Simulation summary

InGaTeO6 (space group P-31c), electrons / HSE06+SOC / 300 K Seebeck coefficient when doped to 1e+18 carriers per cubic centimeter: -321 uV/K / 300 K Seebeck coefficient when doped to 1e+19 carriers per cubic centimeter: -142 uV/K / 300 K Seebeck coefficient when doped to 1e+20 carriers per cubic centimeter: -37 uV/K